[r2SCAN] cubic zirconium nitride (ZrN) (Fm3̄m), unsupported nanowire of diameter 1.03 nm with its axis along [100], made, 32 atoms/cell, cell formula Zr₁₆N₁₆: share of the bulk's bonds lost in the ideal cut (bonds of up to 2.75 Å) = 17 %, share of undercoordinated atoms in the ideal cut = 75 %
[r2SCAN+rVV10] isolated slab with 6 metal-atom layers built from bulk ferroelectric Pca21 HfO₂ in the (100) orientation, polar axis c, 1×2 cell, bare, doped with 2 N for O and 1 O vacancy per 51 Å² cell, dopants in the second cation layer (remark: not checked against measurements): mean change on doping in the bond vectors of cation layer 1 (counted from the face near the dopants) = 0.61 Å, mean change on doping in the bond vectors of cation layer 2 (counted from the face near the dopants) = 0.49 Å, mean change on doping in the bond vectors of cation layer 3 (counted from the face near the dopants) = 0.16 Å, mean change on doping in the bond vectors of cation layer 4 (counted from the face near the dopants) = 0.05 Å, mean change on doping in the bond vectors of cation layer 5 (counted from the face near the dopants) = 0.03 Å, mean change on doping in the bond vectors of cation layer 6 (counted from the face near the dopants) = 0.01 Å
[HSE06] HZO (HfZrO₄) (Pc), F–Y complex (FO–YZr), polar orthorhombic phase, Hf and Zr in alternate (001) planes, charge -1, spin 1/2, on the O site with 1 Hf and 2 Zr at a mean 2.11 Å, about C1 symmetry, nucleus: Hf with 7 O at 2.06 to 2.23 Å, 3.39 Å from the atom with the most spin (remark: hardly checked against measurements for such a metal; this charge is never the stable one; the isotropic part lacks core polarization): isotropic ¹⁷⁷Hf hyperfine coupling a = 25.7 MHz, axial ¹⁷⁷Hf hyperfine coupling b (A∥ = a + 2b) = -0.82 MHz
[RPBE on rescaled r2SCAN geometries] Ti5Si3 (P63/mcm), interstitial F, under 1 bar each of HF and H2, if no compound forms (remark: not checked against measurements; beyond the dilute limit, so only a formal value): log10 of the solubility in F atoms per host atom (100 °C) = 5.4, log10 of the solubility in F atoms per host atom (400 °C) = 0.7, log10 of the solubility in F atoms per host atom (800 °C) = -1.4
[rev-vdW-DF2] bare rutile GeO₂(110), ordered monolayer of the amine C8H19N (R-NH2 → RNH2*, R = octyl), surface density 4.2 molecules per nm², 3 in each cell (remark: sensitive to the slab's thickness; not every molecule is bonded to the surface): number of gauche bonds in the tails = 0 per cell, mean number of bonds to the surface = 0.67 per molecule, mean bond length from the molecule's N to the surface's Ge = 2.08 Å
[rev-vdW-DF2//r2SCAN+rVV10] bare bixbyite Y2O3(111), reaction YCl3(CH3CN)* + 3 H* (on O) → Y vacancy holding 3 H + YCl3(CH3CN)(g) at a top Y atom (originally bonded to 5 O), 1.94 nm² cell (remark: not checked against measurements; a state may be metastable): desorption energy of the etch product = 5.85 eV
[HSE06] diamond (carbon), Al–B complex (AlC–BC), charge -1, spin 1/2, about C3v symmetry, nucleus: C with 4 C at 1.51 to 1.56 Å, 4.23 Å from the atom with the most spin, mean of 3 alike: principal ¹³C hyperfine value (smallest in size) = 2.09 MHz, principal ¹³C hyperfine value (middle in size) = 2.20 MHz, principal ¹³C hyperfine value (largest in size) = 5.59 MHz, core-polarization part of the isotropic ¹³C hyperfine coupling = -0.92 MHz
[PBEsol on HSE06 geometries] zinc oxide (ZnO), Pd-on-Zn substitution (PdZn), charge -1, spin 1/2, about Cs symmetry, nucleus: O with 4 Zn at 1.96 to 1.99 Å, 3.25 Å from the atom with the most spin: isotropic ¹⁷O hyperfine coupling a = -8.79 MHz, axial ¹⁷O hyperfine coupling b (A∥ = a + 2b) = -1.30 MHz, quadrupole coupling eQVzz/h of ¹⁷O = 0.33 MHz, net spin on the atom (in its Voronoi cell) = 0.010 electrons
[PBEsol] NH₂/NH-terminated β-Si₃N₄(0001) (6.0 NH₂ nm⁻², 6.0 NH nm⁻²), band of the antisymmetric C-H stretch of CH3 bonded to N (the lower in wavenumber of 2 such; 2 modes per cell) at the reacting site before the step N-Hf(NH2)(NEtMe)2* + NH3 → N-Hf(NH2)2(NEtMe)* + HNEtMe (earlier: Hf(NEtMe)4 binds at N-H and loses NEtMe as HNEtMe, then NH3 replaces the grafted group's NEtMe with NH2, releasing HNEtMe), cell area 1.5 nm² (remark: not checked against measurements): infrared intensity (per cell, field normal to the surface) = 36 km/mol
[RPBE//r2SCAN+rVV10] (110) CuCl, reaction Cu* + Cl* + 2 CO(g) → Cu vacancy + CuCl(CO)2(g) at a top Cu atom (originally bonded to 3 Cl), 1.60 nm² surface cell (remark: not checked against measurements; the whole slab distorted, so it may not be the real surface): overall reaction energy per atom removed = -0.58 eV
[harmonic transition-state theory on optB88-vdW//rev-vdW-DF2] reaction Al(CH3CH(CH2)CH3)* + H* → Al* + CH3CH(CH3)CH3* on Al/Cu-terminated θ-CuAl2(101) (remark: the same calculation in rev-vdW-DF2 missed its lab check on barriers): log10 of the forward rate constant in s⁻¹ (200 °C, per site at unit coverages) = -3.9, log10 of the forward rate constant in s⁻¹ (300 °C, per site at unit coverages) = -0.9, log10 of the forward rate constant in s⁻¹ (400 °C, per site at unit coverages) = 1.2, log10 of the backward rate constant in s⁻¹ (300 °C, per site at unit coverages) = -2.3
[HSE06] MgZn7Se8 (F-43m), Ru on Zn's site, an ordered alloy, on the 4b site with 4 Se neighbours at a mean 2.47 Å: distance from the Ru atom to its nearest neighbour, Se (charge -1) = 2.52 Å, displacement of the Ru atom from the lattice site (charge -1) = 0.01 Å
[harmonic transition-state theory on optB88-vdW//rev-vdW-DF2] CH₃CH* → CH₃C* + H* over the clean Al-terminated D023-ZrAl₃(110) surface (remark: the same calculation in rev-vdW-DF2 missed its lab check on barriers): log10 of the forward rate constant in s⁻¹ (200 °C) = 1.9, log10 of the forward rate constant in s⁻¹ (300 °C) = 3.9, log10 of the forward rate constant in s⁻¹ (400 °C) = 5.3, log10 of the backward rate constant in s⁻¹ (300 °C, per site at unit coverages) = 7.5
[r2SCAN + T-matrix and Boltzmann transport] zinc blende silicon carbide, interstitial Co (Coᵢ), q = +1, S = 2/2, without phonon–carrier scattering, n_def = 1×10²⁰ cm⁻³ (remark: this method missed its lab check on dopants that give free carriers; the defect's scattering is probably a little low; leaves out scattering by the defect's spin or reorientation): mean phonon-defect scattering rate from the force-constant change alone (2 THz) = 0.15 ns⁻¹, mean phonon-defect scattering rate from the force-constant change alone (3 THz) = 0.92 ns⁻¹, mean phonon-defect scattering rate from the force-constant change alone (4 THz) = 3.7 ns⁻¹, mean phonon-defect scattering rate from the force-constant change alone (6 THz) = 43 ns⁻¹, mean phonon-defect scattering rate from the force-constant change alone (8 THz) = 130 ns⁻¹, mean phonon-defect scattering rate from the force-constant change alone (12 THz) = 100 ns⁻¹
[HSE06] C dangling bond (backed by three C, a C on a Si site of the top layer) with Al in place of the C near the interface of SiO2 on the polar faces of 4H-SiC (model 4), d = 1.1 Å into 4H-SiC, interface 1: SiO₂/Si-face 4H-SiC(0001) (remark: one site in one model; a hybrid's energy for a metal is a doubtful reference; not checked against measurements): passivation reaction energy (negative if exothermic) exchanging atoms with fcc Al and graphite (Fermi level at mid-gap of 4H-SiC) = -3.34 eV
[HSE06 ΔSCF on r2SCAN geometries] non-crystalline In–Ga–Zn oxide with [In]:[Ga]:[Zn] = 3:1:2, In atom (with a share of the trapped electrons; neighbours O at 2.06, 2.09 and 2.15 Å; nearest metal In at 2.92 Å; 1.46 Å from the defect) at an O vacancy (charge 0; the missing O was bonded to 3 In and 1 Ga; nearest metals In at 1.5 Å, Ga at 1.8 Å, In at 2.3 Å, In at 2.4 Å and Zn at 3.0 Å) (remark: not checked against measurements; a learned potential made the glass; it may ionize in a larger cell): core-level In 3d binding-energy shift (relative to its element's mean in the defect-free film) = -0.25 eV
[HISS + one-dimensional multiphonon theory with HSE06 coupling] wurtzite GaN (P63mc), Si on Ga's site next to a vacancy of Ga, net spin 1 μB at charge -1 and 0 μB at charge -2 (remark: from an extrapolated curve; other routes probably dominate; such values missed their lab check badly, and real capture can be far faster): direct multiphonon capture cross-section at 300 K (hole capture at charge -2) = 7.6e-21 cm²
[rev-vdW-DF2] solid C16H48SeSi8 (SMILES C[Si](C)(C)[Si]1([Si](C)(C)C)[Se][Si]([Si](C)(C)C)([Si](C)(C)C)[Si](C)(C)[Si]1(C)C), molecular solid crystallizing in P2/c, primitive cell containing 2 formula units (remark: this method missed its lab check on differences between like compounds; this functional's sublimation energies depend on the pseudopotentials): static sublimation energy (no vibrations) = 142.8 kJ/mol, sublimation enthalpy at 298 K (estimated as the static energy minus 2RT) = 137.8 kJ/mol, energy to separate the crystal into unrelaxed molecules = 148.9 kJ/mol, energy change of a free molecule on relaxing from its shape in the crystal = -6.1 kJ/mol
[HSE06] monoclinic gallium oxide, Li–Sn complex (LiGa–SnGa), charge +1, spin 1, on the Ga site with 4 O at a mean 1.84 Å and the Ga site with 6 O at a mean 2.00 Å, about Cs symmetry, nucleus: Ga with 4 O at 1.82 to 1.86 Å, 3.3 Å from the atom with the most spin (remark: the isotropic part lacks core polarization): isotropic ⁶⁹Ga hyperfine coupling a = -14.8 MHz, axial ⁶⁹Ga hyperfine coupling b (A∥ = a + 2b) = 0.39 MHz
[r2SCAN] non-crystalline In–Ga–Zn oxide with [In]:[Ga]:[Zn] = 3:1:1, O atom (bonded to 2 In and 1 Zn; 3.31 Å from the defect) at an O vacancy (charge 0; the missing O was bonded to 2 In and 1 Ga; nearest metals In at 1.4 Å, Ga at 1.8 Å, In at 2.9 Å, In at 3.3 Å and Zn at 3.5 Å) (remark: not checked against measurements; a learned potential made the glass; includes a lasting rearrangement of the glass; with the core hole its sign may differ): initial-state O 1s binding-energy shift (relative to its element's mean in the defect-free film) = -0.13 eV, initial-state O 1s binding-energy shift (relative to the same atom without the defect) = 0.21 eV
[PBE0-D3(BJ)/SMD//B3LYP-D4] aqueous cleavage of the Ge-O bond of Ge(GeH3)3-OGeH3 (a cluster model of germanium's native oxide) by F⁻, 3 additional explicit water molecules, 1 M etchant, associative mechanism (remark: this method missed its lab check): Gibbs energy of the reactant complex relative to the separated reactants (25 °C) = 30.5 kJ/mol, Gibbs energy of the intermediate relative to the separated reactants (adduct, 25 °C) = 48.9 kJ/mol, Gibbs energy of the product complex relative to the separated reactants (25 °C) = 60.3 kJ/mol
[PBEsol ΔSCF on r2SCAN geometries] α-alumina, Y–Zn complex (YAl–ZnAl), charge -1, atom: O with 2 Al at 1.75 to 1.83 Å, 1 Y at 2.04 Å and 1 Zn at 2.18 Å, 2.0 Å from the defect (remark: such values missed their lab check): core-level O 1s binding-energy shift (relative to the perfect crystal) = -1.32 eV
[rev-vdW-DF2] surface reaction Ru(CO)₄_ads → Ru(CO)₃_ads + CO_ads on Ru(0001) with a H precoverage of 9.8 × 10¹⁴ atoms/cm², surface cell area 1.02 nm² (remark: this method missed its lab check on clean surfaces' barriers; the clean surface's value is doubtful): energy of the transition state less that on the clean surface, both relative to the gas = 0.56 eV
[ωB97M-V//ωB97X-D3(BJ)] gas-phase oxidative addition Mo(EtCp)2 + CH4 → MoH(EtCp)2(CH3) (remark: this method missed its lab check on activation energies): activation enthalpy at 298 K (from separated reactants, triplet path) = 169.4 kJ/mol